First-principles data

r2SCAN gives Cu2CdGeS2Te2 (space group Ama2) (+1.6% biaxial strain in the (100) plane) a cell parameter a of 7.932 Å, a cell length b of 8.448 Å, a lattice parameter c of 11.70 Å, a calculated density of 5.349 g/cm³, a mean nearest-neighbour distance of 2.439 Å and a min. Ge–1NN distance of 2.339 Å.